Computed values

Zr2InAl in P4/mmm (+1% biaxial strain in the (100) plane, other dimensions held) was studied in GGA-PBEsol, where its frequency of the lowest Γ-point optical mode (negative values denote imaginary frequencies) equals 97.79 1/cm.
Ti<sub>3</sub>NbN<sub>2</sub> in Imm2, No. 44 was studied in PET-OMat-S (machine-learned potential), where its frequency of the lowest Γ-point optical mode (negative values denote imaginary frequencies) equals 169.1 1/cm.